First-principles data

TM gives Rb2AgCoCl6 (P-3m1) a theoretical band gap Eg of 1.2 eV. HSE06 gives a (10-10)-oriented surface of Cu2Si (P-62m) (thickness t = 15.9 Å) a WF of 4.7 eV.